Calculated properties

[RPBE//rev-vdW-DF2] elementary step SiCl2* → SiCl* + Cl* on the Si termination of Mo3Si(110) at 8.9 nm⁻² C precoverage, 1.35 nm² cell (remark: the saddle has no imaginary mode on a rigid slab; the surface itself rearranges; may include a further rebuilding of the surface): TS energy shift, covered minus clean surface, gas-referenced = 0.60 eV
[r2SCAN on r2SCAN+rVV10 geometries] Ru(0001) fully covered with fcc-site H, Si atom (bonded to H and N, and to 3 Ru of the surface) of intact adsorbed SiH3(NEt2), coverage 0.99 per nm²: Si Bader charge (ground state) = 2.31 e, final-state Bader charge of Si, including the core-hole charge = 1.33 e, gain in QTAIM electron population of the adsorbate due to the core hole (exaggerates the charge transfer) = 1.55
[r2SCAN+rVV10] lone Mn atom adsorbed on Au(111) with both in-plane lattice constants expanded by 1.5%: nearest Au neighbor distance at the minimum-energy binding site = 2.56 Å, perpendicular height over the clean surface's highest atom, in the most favorable site = 1.78 Å, Bader partial charge at the energetically preferred site = 0.86 e, abs(m_s) of the adatom from Hirshfeld partitioning, lowest-energy adsorption site = 4.78 μ_B, hcp−fcc hollow-site energy difference = -0.004 eV
[HSE06] MgAl2O4 spinel, vanadium dopant on a magnesium site (remark: less sure for a partly filled d or f shell; a charge may not be stable; the host's gap may be too narrow; this method missed its lab check): acceptor ionization energy (0/1-) = 7.18 eV, E_CBM - E(0/1-) = 0.00 eV
[RPBE//rev-vdW-DF2] Mo((CH3)3CN)2(N(CH3)2)2 adsorbed on Si-terminated tetragonal MoSi2(112) precovered with 4.8 CH3 per nm², 1.65 nm² cell (remark: the same calculation in rev-vdW-DF2 missed its lab check on clean surfaces; it binds differently on the clean surface): E_ads − E_ads(clean surface), positive if weaker = 0.43 eV
[RPBE//r2SCAN+rVV10] 4H-polytype SiC(000-1) with a single H on each top C atom, after it has adsorbed 8.1 H per nm², 0.98 nm² cell (remark: a rebuilt layer, which a real surface needn't reach; on the hexagonally stacked one of this polytype's two terraces; r2SCAN+rVV10 missed its lab check on level shifts): surface-modification-induced change in vacuum level relative to the electrostatic potential at the slab center = 0.60 eV
[r2SCAN] ZrSiO4 [I41/amd, #141], V_Zr defect, net spin 0 μB at charge -2 and 1 μB at charge -3 (remark: a lower electronic state was found; one charge is never the lowest (negative U); the carrier changes its orbital on the way; one vibration describes it poorly; such barriers missed their lab check, and real ones can be far lower): classical electron-capture energy barrier from the crossing of the configuration-coordinate curves, initial charge -2 = 0.00 eV
[HSE06] rutile TiO2 [P42/mnm, #136], Tc_Ti defect, net spin 2 μB at charge +1 and 3 μB at charge 0 (remark: depends on the cell's size; such energies were too low in their lab check): E_em^vert (e⁻ capture, initial q = +1) = 0.97 eV, vertical optical transition energy for electron ionization at q = 0 = 2.83 eV
[r2SCAN+rVV10//rev-vdW-DF2] the reaction CHC(O)CHC(CH)O* → CHC(O)CC(CH)O* + H* on Ir(100) (remark: the same calculation in rev-vdW-DF2 missed its lab check; the barrier may be far too high, as the top wasn't joined to the reactant; no saddle, as the path falls straight to the products): barrier along the proposed path, relative to the adsorbed reactant = 0.65 eV
[HSE06 ΔSCF on r2SCAN geometries] a-In-Zn-O (cation ratio In:Zn = 2:1), O atom (neighbours In at 2.07 Å (which has 4 O), In at 2.15 Å (6 O), In at 2.24 Å (6 O), In at 2.30 Å (6 O)), defect-free, quenched sample 3 (remark: not checked against measurements; a learned potential made the glass): E_B(O 1s) − ⟨E_B(O 1s, defect-free film)⟩ = 0.30 eV
[HSE06 on r2SCAN geometries] a-In-Zn-O (cation ratio In:Zn = 1:2), O atom (bonded to 1 In and 3 Zn at 1.93 to 2.21 Å), defect-free, quenched sample 5 (remark: such values missed their lab check; a learned potential made the glass; the sign means little, as η is near 1): NQCC C_Q for ¹⁷O = 2.18 MHz
[PBEsol ΔSCF on r2SCAN+rVV10 geometries] hydroxylated hexagonal La2O3(0001), with 10.0 OH per nm², surface O atom (bonded to 2 La, and to Ta of the adsorbate; level with the adsorbate-free surface's top heavy atom) beside the adsorbed product of the step O-H* + O-Ta(NMe2)4* → (O)2Ta(NMe2)3* + HNMe2 (earlier: Ta(NMe2)5 binds at O-H and loses NMe2 as HNMe2), coverage 0.83 per nm² (remark: its lab check passed, but had no case like this; one of several forms of this termination; the surface is metastable, as it has a lower form; the product may have lower forms; a little less sure, as it converged slowly): O 1s core ionization energy (relative to the vacuum level of the surface with no adsorbate, calibrated using one experimental peak) = 532.87 eV
[r2SCAN+rVV10] Zr at the coherent Cu(111)/bilayer h-BN interface, one solute atom per 0.66 nm², matched at 1:1 surface cells, rotated by 0°, BN strained by 0.7% and 0.7% (remark: the same calculation in r2SCAN missed its lab check; an idealized interface, with no sites tried inside the BN): change in Griffith work of interfacial separation per solute atom (Rice-Wang, negative if embrittling), solute on the copper fracture surface = 0.17 eV, solute-induced change in work of separation, with the solute on the Cu side after fracture = 0.04 J/m²
[PBEsol ΔSCF on r2SCAN+rVV10 geometries] α-cristobalite SiO2(101) slab terminated by 2.4 Me3SiO and 2.4 OH groups per nm² of surface, surface C atom (bonded to 3 H, and to C of the adsorbate; 1.3 Å below the adsorbate-free surface's top heavy atom) beside reacted trifluoroacetylacetone (enol) (turned into C6H8F3O2 (with CH3 from the slab, on Si)), coverage 0.61 per nm² (remark: its lab check passed, but had no case like this; one of several forms of this termination; other products may be lower): C 1s core ionization energy (relative to the vacuum level of the surface with no adsorbate, calibrated using one experimental peak) = 289.31 eV
[r2SCAN+rVV10//rev-vdW-DF2] SiF3 on the Si-terminated (10-12) surface of NbSi2 precovered with 5.2 Cl/nm², 1.53 nm² cell (remark: the same calculation in rev-vdW-DF2 missed its lab check on clean surfaces): formation energy relative to HF(g), SiH4(g) and H2(g) = -4.56 eV, E_ads − E_ads(clean surface), positive if weaker = 0.10 eV
[r2SCAN ΔSCF on r2SCAN+rVV10 geometries] bare TiN(100), N atom (in C3H10NSi; bonded to H and Si, and to Ti of the surface) of the adsorbed product of the step SiMe3(NHSiMe3) → SiMe3* + NHSiMe3*, coverage 0.86 per nm² (remark: its lab check passed, but had no case like this; the program warned about the relaxation's electronic state; the product may have lower forms; the hole is probably overscreened in this small cell): N 1s core-level binding energy (CLBE, Fermi-level reference, aligned to one measured peak) = 397.28 eV, N 1s binding energy shift relative to the substrate peak = 0.06 eV, final-state (screening) contribution to the N 1s binding energy shift from the substrate line = 1.19 eV
[r2SCAN with a full core hole] amorphous indium gallium zinc oxide with an atomic ratio of In:Ga:Zn = 3:2:1, O atom (neighbours In at 2.07 Å (which has 5 O), In at 2.10 Å (4 O), In at 2.13 Å (5 O)), defect-free, quenched sample 2, 1 eV broadening, energy scale calibrated to ZnO's measured peak (remark: such values missed their lab check; a learned potential made the glass): oxygen K-edge XAS onset (0.25 Mb cross-section threshold) = 531.50 eV, E_centroid (O K-edge XAS, 528–548 eV) = 538.20 eV, X-ray absorption peak energy E_p (O K edge, 1st of 2 peaks) = 532.8 eV, energy of the 2nd of 2 peaks in the O K-edge XANES = 537.5 eV
[CCSD(T)//ωB97X-D3(BJ)] the gas-phase dissociative electron attachment e⁻ + ZnCl2(OMe2) → ZnCl(OMe2)⁻ (as loosely held pieces) + Cl (remark: not checked against measurements): minimum energy thermochemically required for the reaction at 0 K = 2.86 eV
[ωB97X-D3(BJ)] gas-phase formation of VOCl2I and HCl from VOCl3 and HI by protonolysis: entropy change of the reaction at 298 K and 1 bar = 8.0 J/(mol K), zero-point energy correction to the reaction enthalpy = 1.8 kJ/mol
[optB86b-vdW on r2SCAN geometries] IrAl [Pm-3m], Os migration by the vacancy mechanism, on Ir's site, paired with a vacancy of Ir (remark: not checked against measurements): solute–vacancy binding energy (positive = attractive) = -0.06 eV
[RPBE//r2SCAN+rVV10] diamond(100)-(2×1), with one H on each dimer atom, after adsorbing 2.0 O per nm², reaction O(g) → O(surface), 1.01 nm² cell (remark: r2SCAN+rVV10 missed its lab check on metals; a rebuilt layer, which a real surface needn't reach): integral reaction energy at this coverage, averaged from zero coverage = -4.14 eV
[r2SCAN] a-In-Zn-O (cation ratio In:Zn = 1:5), Zn atom (bonded to 5 O at 2.01 to 2.18 Å), defect-free, quenched sample 4 (remark: such values missed their lab check; a learned potential made the glass): ⁶⁷Zn quadrupolar coupling constant C_Q = 15.2 MHz, asymmetry parameter of the nuclear quadrupole interaction = 0.63
[PBEsol] hydrogen diffusion along the CSL heterointerface of Ir(111) and N-terminated TaN(0001) in the WC structure, matched at 16:13 surface cells, rotated by 13.9°, TaN strained by 2.7% and 2.7% (remark: the same calculation in r2SCAN missed its lab check; an idealized interface): Arrhenius activation energy for diffusion along [-101], including any point-defect formation term = 1.00 eV, Arrhenius activation energy for diffusion along [1-21], including any point-defect formation term = 1.00 eV, activation energy in the easiest direction minus the bulk value = 0.57 eV, ΔQ + E_seg for the direction of lowest activation energy, with ΔQ = Q_gb − Q_bulk = -0.65 eV
[r2SCAN] H interstitial in amorphous SnO2, charge +1, as a hydroxyl whose O is bonded to Sn at 2.18 Å, Sn at 2.43 Å, Sn at 2.48 Å, with the next O 1.95 Å from H (remark: a learned potential made the glass; this method's wavenumbers just missed their lab check): O-H stretching vibration wavenumber without anharmonic correction = 3418 cm^-1, O–H bond length = 0.983 Å, net atomic charge of H from Bader analysis = 0.62 e
[PBEsol ΔSCF on r2SCAN+rVV10 geometries] amorphous Al2O3 bearing 7.2 OH groups per square nanometer, C atom (bonded to N and 3 C; C-N 1.44 Å, C-C 1.53 to 1.54 Å) of intact adsorbed Mo(NtBu)2(NMe2)2, coverage 0.45 per nm² (remark: its lab check passed, but had no case like this; one small patch, and a learned potential made the glass; the surface is metastable, as it has a lower form; at best metastable, as a reacted form is lower; a bond of the surface opens): C 1s core ionization energy (relative to the vacuum level of the surface with no adsorbate, calibrated using one experimental peak) = 291.82 eV
[HSE06 on r2SCAN+rVV10 geometries] polar orthorhombic (Pca21) HfO2 with Ce on 12.5% of the cation sites, clamped to the polar phase's (001) plane at -2% biaxial strain, in its own lowest orientation, one quasi-random Hf28Ce4O64 cell (remark: not checked against measurements): HOMO offset relative to the polar Pca2_1 film, with levels aligned at the anions = -0.05 eV, conduction band minimum relative to that of the polar Pca21 film (aligned at the anions) = -0.15 eV
[harmonic transition-state theory on rev-vdW-DF2] the reaction Co(iPr-amd)2* → Co(CH3CH(CH3)NC(CH2)NCH(CH3)CH3)(iPr-amd)* + H* on Si-terminated CoSi2(111) precovered with 6.1 Co per nm², 1.49 nm² cell, iPr-amd: N,N'-diisopropylacetamidinate (remark: this method missed its lab check on clean surfaces' barriers; the program warned about an electronic state; may be too fast, as any rise to the separated fragments isn't counted): log10 k_fwd (s⁻¹) at 200 °C = 3.7, log10 k_fwd (s⁻¹) at 300 °C = 5.1, log10 k_fwd (s⁻¹) at 400 °C = 6.1, log10 of the fraction of gas-phase collisions with the surface that lead to reaction at 300 °C = 0.0
[PBEsol on rescaled r2SCAN geometries] Os [P63/mmc, #194], unsupported 0.65-nm-thick nanosheet with (0001) faces, made, 3 atomic layers, with 7.7 N atoms/nm² adsorbed in an ordered layer on the top face, 300 K, current along [11-20] (remark: not checked against measurements): G_ball/W = 9.57 G₀/nm, ballistic conductance per unit area = 1.15 ×10¹⁵ S/m², conductance per unit cross section relative to bulk in the ballistic limit = 0.966, ratio of electrical conductivity to that of the bulk for a common constant relaxation time = 0.560, fraction of the adsorbate-free film's ballistic conductance along the same lattice direction = 0.762
[HSE06 ΔSCF on r2SCAN geometries] a-In-Ga-O (cation ratio In:Ga = 2:1), O atom (neighbours Ga at 2.00 Å (which has 5 O), In at 2.03 Å (5 O), In at 2.22 Å (6 O); 2.71 Å from the defect) at an O vacancy (charge 0; the missing O was bonded to 2 In and 1 Ga; nearest metals In at 1.7 Å, Ga at 1.9 Å, In at 2.4 Å, In at 3.4 Å and In at 3.4 Å) (remark: not checked against measurements; a learned potential made the glass; it may ionize in a larger cell): E_B(O 1s) − ⟨E_B(O 1s, defect-free film)⟩ = -0.53 eV
[r2SCAN] amorphous In-Ga-Zn oxide (In:Ga:Zn = 3:1:1), Ga atom (bonded to 4 O; 3.23 Å from the defect) at an O vacancy holding one H (charge -1; as H on metal; the missing O was bonded to 2 In and 2 Zn; nearest metals Zn at 1.7 Å, Zn at 1.9 Å, In at 2.4 Å, Zn at 2.5 Å and Ga at 3.2 Å) (remark: not checked against measurements; a learned potential made the glass; it may ionize in a larger cell; metals trap two of the electrons, and in HSE06 such forms are almost never as stable as charge +1; includes a lasting rearrangement of the glass; without the cell's charged background, about 0.2 eV higher per unit of positive charge; with the core hole its sign may differ): initial-state Ga 1s core-level binding energy shift relative to the Ga average in the defect-free film = -0.06 eV, change in the atom's initial-state Ga 1s binding energy on introducing the defect = -0.20 eV
[optB86b-vdW on r2SCAN geometries] RuAl [Pm-3m, #221], solute Hf atoms, rich limits set by the pure elements or spontaneous vacancies, ignoring other compounds (remark: the same calculation in r2SCAN missed its lab check; this route is in doubt): equilibrium activation energy for diffusion by the Ru vacancy mechanism, relative to its most stable site (Ru-rich limit) = 5.70 eV, equilibrium activation energy for diffusion by the Al vacancy mechanism, relative to its most stable site (Ru-rich limit) = 5.69 eV, equilibrium activation energy for diffusion by the Ru vacancy mechanism, relative to its most stable site (Al-rich limit) = 2.55 eV, equilibrium activation energy for diffusion by the Al vacancy mechanism, relative to its most stable site (Al-rich limit) = 7.57 eV
[r2SCAN] amorphous In-Ga-Zn oxide (In:Ga:Zn = 2:1:2), O atom (bonded to 2 In and 1 Ga; 2.74 Å from the defect) at interstitial H (charge -1; as H on metal; nearest metals Zn at 1.7 Å, Zn at 1.7 Å, In at 3.2 Å, In at 3.2 Å and Zn at 3.5 Å) (remark: such values missed their lab check; a learned potential made the glass; usually not the lowest form at this charge): NQCC C_Q for ¹⁷O = 6.09 MHz, asymmetry parameter of the nuclear quadrupole interaction = 0.55